We ran r2SCAN+rVV10 on the Li interstitial in ordered Mg0.75Zn0.25Te [P-43m, no. 215] (remark: with one Zn atom pushed out of its site, with the framework broken) and found that its binding energy of one added Li atom is -0.40 eV.